| formula | symmetry | functional | remark | computed band-gap energy [eV] |
|---|---|---|---|---|
| KAlTe2 | #140 | evGW0 | - | 3.30 |
| NdRuBr | P-3m1 | HSE06 | 4f levels left out | 0.00 |
| Ba3Sc2F12 | #127 | HSE06 | - | 8.61 |
| ZnAl2GeN4 | #31 | r2SCAN | - | 3.52 |